compound	system	theory	remark	total electron impact ionisation cross-section at 10 eV [Å²]	total electron impact ionisation cross-section at 12 eV [Å²]	total electron impact ionisation cross-section at 15 eV [Å²]	total electron impact ionisation cross-section at 20 eV [Å²]	total electron impact ionisation cross-section at 30 eV [Å²]	total electron impact ionisation cross-section at 50 eV [Å²]
gaseous WCl5(NCMe)	name: (acetonitrile)pentachlorotungsten	binary-encounter-Bethe (BEB) theory on Hartree-Fock orbitals with an ωB97M-V threshold	not checked against measurements; its ionization threshold is unsure; Hartree-Fock's electronic state may differ from DFT's	0.162	0.492	3.05	8.91	17.1	23.9
gaseous RhI4	name: rhodium tetraiodide	binary-encounter-Bethe (BEB) theory on Hartree-Fock orbitals with an ωB97M-V threshold	not checked against measurements; its ionization threshold is unsure; Hartree-Fock's electronic state may differ from DFT's	0.178	2.18	6.53	12.5	19.3	23.5